With DFT (PBEsol), we obtain for Ca2HgSi (Fm-3m) a heat of formation of -0.53 eV atom⁻¹. With DFT (PBEsol), we obtain for rhombohedral Pb₂Hg₂Zn₃Te₇ (R3m, #160) a heat of formation of -0.20 eV atom⁻¹. Calculations on tetragonal ordered Sr₀.₅Ca₁.₅HgGe (P4̄m2, #115) with MACE-MPA-0 (machine-learned potential) yield a heat of formation of -0.58 eV atom⁻¹. With rev-vdW-DF2, we obtain for rhombohedral Li₂SnI₆ (R3̄, #148) (remark: doubtful: it includes the strain energy of another functional's geometry) a heat of formation of -1.04 eV atom⁻¹. Calculations on tetragonal Rb₂ZnGeSe₄ (I4̄2m, #121) with BEEF-vdW yield a heat of formation of -0.84 eV atom⁻¹. With HSE06+D3(BJ), we obtain for trigonal HfSn₃S₄Se₄ (P3m1, #156) a heat of formation of -0.77 eV atom⁻¹. Calculations on tetragonal Cu₃Hg₂In₃Te₈ (P4̄, #81) with DFT (PBEsol) yield a heat of formation of -0.20 eV atom⁻¹. Calculations on hexagonal TiPt₂Ga (P6₃/mmc, #194) with PET-MAD-S 1.6 (machine-learned potential) yield a heat of formation of -0.89 eV atom⁻¹. With r2SCAN meta-GGA, we obtain for triclinic In₂Ga₄AsN₃Sb₂ (P1, #1) a heat of formation of -0.10 eV atom⁻¹. Calculations on monoclinic ScVO₄ (scandium vanadate) (C2/m, #12) with DFT (PBEsol) yield a heat of formation of -2.88 eV atom⁻¹. With DFT (PBEsol), we obtain for tetragonal LaAgMgAl₄ (P4/mmm, #123) a heat of formation of -0.18 eV atom⁻¹. With PET-MAD-S 1.6 (machine-learned potential), we obtain for trigonal Sc₃C₂ (P3̄m1, #164) (remark: doubtful: it relaxed to a cell whose proportions differ from the given one's by over 8%) a heat of formation of -0.63 eV atom⁻¹. Calculations on cubic Sr₂HgGe (Fm3̄m, #225) with HSE06 hybrid DFT (remark: doubtful: it includes the strain energy of another functional's geometry) yield a heat of formation of -0.57 eV atom⁻¹. Calculations on rhombohedral SnGeSb₂S₅ (R3m, #160) with MS-PBEl (remark: doubtful: it includes the strain energy of another functional's geometry) yield a heat of formation of -0.12 eV atom⁻¹. Calculations on trigonal ordered CdSe₀.₂₅Te₀.₇₅ (P3m1, #156) with DFT (PBEsol) yield a heat of formation of -0.41 eV atom⁻¹. Calculations on tetragonal ordered Mg₀.₂₅Hg₀.₂₅Zn₀.₅Te (I4̄2m, #121) with AM05 (remark: doubtful: it includes the strain energy of another functional's geometry) yield a heat of formation of -0.44 eV atom⁻¹. With SevenNet-l3i5 (machine-learned potential), we obtain for tetragonal ordered In₀.₅Al₀.₅Sb₀.₇₅As₀.₂₅ (P4̄m2, #115) a heat of formation of -0.17 eV atom⁻¹. Calculations on monoclinic Ag₃BiTe₄ (C2/m, #12) with PET-OMAD-S (machine-learned potential) yield a heat of formation of -0.05 eV atom⁻¹. Calculations on trigonal ZrPt₂Se₄Te₂ (P3m1, #156) with DFT-LDA (remark: doubtful: it includes the strain energy of another functional's geometry) yield a heat of formation of -0.63 eV atom⁻¹. Calculations on Ba3In2WO9 (P-3m1) with r2SCAN meta-GGA yield a heat of formation of -2.61 eV atom⁻¹. Calculations on cubic ordered LiTa₀.₇₅Nb₀.₂₅O₃ (Im3̄m, #229) with vdW-DF2 yield a heat of formation of -2.90 eV atom⁻¹. With DFT-LDA, we obtain for Ba2ZrPbO6 (I4/m) (remark: doubtful: it includes the strain energy of another functional's geometry) a heat of formation of -2.92 eV atom⁻¹. Calculations on rhombohedral Au₃InSnBi (R3, #146) with PET-OMAD-S (machine-learned potential) yield a heat of formation of -0.07 eV atom⁻¹. With PET-OMat-S (machine-learned potential), we obtain for monoclinic ordered In₀.₂₅Ga₀.₇₅Sb₀.₂₅As₀.₇₅ (Pm, #6) a heat of formation of -0.21 eV atom⁻¹.